First-principles data

1. monoclinic HfO2 (P21/c), interstitial Ir, net spin 1 μB at charge +2 and 0 μB at charge +1: HISS (remark: such values missed their lab check) structural relaxation energy of the q = +2 state from the atomic positions of the q = +1 state 0.97 eV, Huang–Rhys S of the final charge state +2 after a vertical transition at the geometry of charge state +1 26, accepting-mode phonon energy ħΩ for charge state +2, along the +2/+1 configuration coordinate 30 meV, structural relaxation energy of the q = +1 state from the atomic positions of the q = +2 state 1.04 eV, Huang–Rhys S of the final charge state +1 after a vertical transition at the geometry of charge state +2 27, accepting-mode phonon energy ħΩ for charge state +1, along the +2/+1 configuration coordinate 32 meV